Computed values

Q: What does r2SCAN+rVV10 give for tin on the bismuth site (Sn_Bi) in LiRuBi2O6 (P2_1/c, no. 14) (1 in 8) (remark: not the ground state)?
A: The M_tot per cell is 11 Bohr magnetons and the largest local spin magnetic moment μ_spin is 1.621 Bohr magnetons.

Task: estimate the r2SCAN result for Ba2ZnBiSb (Cmc21).
Answer: E_form -0.95 eV atom⁻¹